DFT results

| Formula | Space group | Theory | Volume [Å³/atom] |
|---|---|---|---|
| ordered BaMg1.5Zn0.5 | R-3m, rhombohedral | HSE06 | 32.4 |